Computed values

| Formula | Space group | Functional | r²SCAN band gap including spin–orbit coupling [eV] |
|---|---|---|---|
| BaSrHf2Te6 | Pmn21 | r2SCAN with spin-orbit coupling | 0.36 |